We ran r²SCAN on neutral interstitial H in MoSTe (space group #156) (36-atom supercell) and found that its total spin magnetic moment of the cell is 1 Bohr magnetons and its largest atomic spin magnetic moment is 0.164 Bohr magnetons. When a substitutional In impurity at the Sn site in barium hafnium tin oxide Ba3HfSn2O9 (space group #164) (1 in every 6 substituted) is calculated with B1WC (remark: doubtful), the total spin magnetic moment of the cell is 0.249 Bohr magnetons and the largest atomic spin magnetic moment is 0.016 Bohr magnetons. We ran r²SCAN on a neutral Gd vacancy in calcium gadolinium oxide CaGd2O4 (space group #227) (28-atom supercell) and found that its total spin magnetic moment of the cell is 46 Bohr magnetons and its largest atomic spin magnetic moment is 6.905 Bohr magnetons. We ran PBEsol on a neutral Cl vacancy in Cs2PbCl2At2 (space group I4/mmm) (35-atom cell) and found that its total spin magnetic moment of the cell is 1 Bohr magnetons and its largest atomic spin magnetic moment is 0.127 Bohr magnetons. When a substitutional N impurity at the O site in LiH2OCl (space group #51) (1 in every 8 substituted) is calculated with PBEsol+SOC, the total spin magnetic moment of the cell is 1 Bohr magnetons, the largest atomic spin magnetic moment is 0.581 Bohr magnetons and the maximum absolute site-resolved orbital moment m_orb is 0.001 Bohr magnetons. We ran PBEsol on a substitutional Ba impurity at the Rb site in elpasolite Rb2NaCrF6 (1 in every 6 substituted) and found that its total spin magnetic moment of the cell is 10 Bohr magnetons and its largest atomic spin magnetic moment is 2.830 Bohr magnetons. We ran r²SCAN on a substitutional Fe impurity at the Al site in chalcopyrite silver aluminum ditelluride (10% Fe-doped) and found that its total spin magnetic moment of the cell is 5 Bohr magnetons and its largest atomic spin magnetic moment is 3.635 Bohr magnetons. We ran BEEF-vdW on a substitutional Lu impurity at the Ba site in barium zinc diphosphate (space group #2) (1 in every 4 substituted) and found that its total spin magnetic moment of the cell is 1 Bohr magnetons and its largest atomic spin magnetic moment is 0.184 Bohr magnetons. We ran rVV10 on Zn substituting for Ga (site 4 of 4) in Ga4SeS3 (space group P-6m2) (1 in 24) (remark: doubtful) and found that its total spin magnetic moment of the cell is 0.123 Bohr magnetons and its largest atomic spin magnetic moment is 0.013 Bohr magnetons. When Ir substituting for Sn in Sr2SnO4 (space group P42/ncm) (1 in 4) is calculated with TASK, the total spin magnetic moment of the cell is 1 Bohr magnetons and the largest atomic spin magnetic moment is 0.695 Bohr magnetons. When Re substituting for Ca in rock-salt CaO (space group Fm-3m) (1 in 16) is calculated with r²SCAN, the total spin magnetic moment of the cell is 1 Bohr magnetons. We ran LDA on a substitutional Re impurity at the Si site (site 2 of 2) in coesite (silicon(IV) oxide) (1 in every 8 substituted) and found that its total spin magnetic moment of the cell is 1.001 Bohr magnetons and its largest atomic spin magnetic moment is 0.739 Bohr magnetons. When a substitutional Sn impurity at the Ag site in orthorhombic AgCNS (1 in every 8 substituted) is calculated with AM05, the total spin magnetic moment of the cell is 1 Bohr magnetons and the largest atomic spin magnetic moment is 0.400 Bohr magnetons. When a neutral Ba vacancy in BaNpP2O8 (space group #15) (48-atom supercell) is calculated with PBEsol, the total spin magnetic moment of the cell is 10 Bohr magnetons and the largest atomic spin magnetic moment is 2.281 Bohr magnetons. We ran PBEsol on neutral interstitial Li in BaCuO6I (space group #149) (54-atom supercell) and found that its total spin magnetic moment of the cell is 11 Bohr magnetons and its largest atomic spin magnetic moment is 0.888 Bohr magnetons. When a substitutional As impurity at the Se site (site 2 of 3) in Cd3ZnSSe3 (space group #156) (1 in every 12 substituted) is calculated with r2SCAN+D3(BJ) (remark: doubtful: the moment doesn't fit the electron count, so bands are partly filled on this k-mesh), the total spin magnetic moment of the cell is 0.778 Bohr magnetons and the largest atomic spin magnetic moment is 0.259 Bohr magnetons. We ran PBEsol on a neutral Si-on-Li antisite defect in lithium strontium orthosilicate (space group #121) (32-atom supercell) and found that its total spin magnetic moment of the cell is 0.999 Bohr magnetons and its largest atomic spin magnetic moment is 0.232 Bohr magnetons. We ran r²SCAN on a neutral Na vacancy (site 1 of 3) in Na2MnSiSe4 (space group P-4) (32-atom cell) and found that its total spin magnetic moment of the cell is 1 Bohr magnetons and its largest atomic spin magnetic moment is 4.449 Bohr magnetons. When a neutral B vacancy in K3BP2 (space group #15) (24-atom supercell) is calculated with r²SCAN, the total spin magnetic moment of the cell is 1 Bohr magnetons and the largest atomic spin magnetic moment is 0.188 Bohr magnetons. When N substituting for O (site 2 of 8) in Ta2NbSbO10 (space group Cm) (5% N) is calculated with SCAN, the total spin magnetic moment of the cell is 1 Bohr magnetons and the largest atomic spin magnetic moment is 0.578 Bohr magnetons. When neutral interstitial H in calcium ruthenium oxide CaRuO4 (space group #141) (48-atom supercell) is calculated with rVV10, the total spin magnetic moment of the cell is 1 Bohr magnetons and the largest atomic spin magnetic moment is 1.007 Bohr magnetons. We ran LDA+U on a substitutional Co impurity at the Fe site (site 2 of 2) in HFeO2 (space group #1) (1 in every 16 substituted) and found that its total spin magnetic moment of the cell is 1 Bohr magnetons and its largest atomic spin magnetic moment is 4.080 Bohr magnetons. We ran r²SCAN on a neutral Zr vacancy (site 1 of 3) in HfZr3O8 (space group Cm) (36-atom cell) (remark: doubtful) and found that its total spin magnetic moment of the cell is 4 Bohr magnetons and its largest atomic spin magnetic moment is 0.872 Bohr magnetons. We ran SCAN+rVV10 on a neutral In vacancy (site 5 of 5) in In5P2As3 (space group #8) (30-atom supercell) (remark: doubtful: the moment doesn't fit the electron count, so bands are partly filled on this k-mesh) and found that its total spin magnetic moment of the cell is 0.750 Bohr magnetons and its largest atomic spin magnetic moment is 0.298 Bohr magnetons.